Compound & Space group & System & Functional & Remark & Configurational energy (Pm ordering taken as zero) [meV/atom] \\
\hline
vanadium molybdenum boride (VMo$_{3}$B$_{4}$) & Cmc2$_{1}$ & Cmc21 chemical order, 40% hetero-pairs & r²SCAN+SOC & doubtful: it includes the strain energy of another functional's geometry & 3.411 \\
Cs$_{4}$Pd$_{2}$Te$_{3}$Se & Cmc2$_{1}$ & Cm chemical order, 50% hetero-pairs & optB88-vdW & doubtful: it includes the strain energy of another functional's geometry & 1.738 \\
palladium platinum silicide (PdPt$_{3}$Si$_{4}$) & Cc & - & HSE06 & doubtful: it includes the strain energy of another functional's geometry & -1.740 \\
Fe2S3N & C2/m & C2/m order with 0% unlike pairs & PET-OMat-S (machine-learned potential) & - & 29.85 \\
Na2Sb2SeS3 & R-3m & - & LDA & doubtful: it includes the strain energy of another functional's geometry & -22.08 \\
HfWO5 & C2/m & Cm order with 86% unlike pairs & PBEsol & - & -76.49 \\
MoW3Te8 & Cm & - & HSE12s & doubtful: it includes the strain energy of another functional's geometry & 0.034 \\
ordered Al0.25In0.25Ga0.5P0.25Sb0.75 & P1 & 50% unlike-species pairs, P1 ordering & PET-MAD-S 1.6 (machine-learned potential) & - & -1.871 \\